DFT results

We ran DFT (PBEsol) on polar orthorhombic (Pca21) Hf0.5Zr0.5O2 with Al on 6.25% of the cation sites, compensating vacancies on 1.56% of the O sites and uncompensated vacancies on 1.56% of the O sites (stress-free, one quasi-random Hf15Zr15Al2O62 cell, uniform polarization reversal with oxygen crossing the cation planes, through Pbcm) (remark: the same calculation in r2SCAN+rVV10 missed its lab check; real films switch at far lower fields) and found that its ideal coercive field from the steepest point of the switching energy profile, forward is 17.0 MV/cm and its homogeneous-switching coercive field from the path's steepest slope, backward is 14.8 MV/cm.

When the gas-phase dissociative electron attachment e⁻ + Ge(CH2tBu)Cl3 → GeCl3⁻ + CH2tBu is calculated with r²SCAN-D4//ωB97X-D3(BJ) (remark: not checked against measurements), the 0 K thermochemical threshold energy is -0.76 eV.

We ran ωB97M-V//ωB97X-D3(BJ) on gaseous SnMe3I (name: iodotrimethyltin) and found that its positive-ion energy change on relaxing from the neutral's geometry is -0.33 eV.

When a Ru atom (in O3Ru; bonded to 3 O, and to 3 Si and 2 Ni of the surface) of reacted RuO4 (split into O3Ru (on Ni and Si) and O (on Si)) on clean (010) face of orthorhombic NiSi (Pnma, shortest axis b) (coverage 0.89 per nm²) is calculated with RPBE ΔSCF on r²SCAN+rVV10 geometries (remark: its lab check passed, but had no case like this; the thin slab distorts; the surface is metastable, as it has a lower form; its calibration, in a metal, may not carry over; other products may be lower; less sure for a transition metal in a compound), the Ru 3d5/2 core-electron binding energy (CEBE) from EF on a scale anchored to one measured line is 280.12 eV.